1. tetragonal Pd₅Rh in P4/mmm: r2SCAN+D3(BJ)-ATM volume 15 Å3/atom
2. tetragonal La₂PAs in P4/mmm: r²SCAN volume 29 Å3/atom
3. monoclinic Ga₂AlS₃ in Cm: rev-vdW-DF2 volume 22 Å3/atom
4. tetragonal BiSnAg₂Au₂ in I4mm: GGA-PBEsol volume 21 Å3/atom
5. Pt8Cu in I4/mmm: EAM (force field) volume 15 Å3/atom
6. tetragonal NiBaSi in P4/nmm: r²SCAN volume 27 Å3/atom
7. monoclinic InAgSeTe in Cc: HSE volume 31 Å3/atom
8. monoclinic GaNi₆Fe₅ in C2/m: GGA-PBEsol volume 11 Å3/atom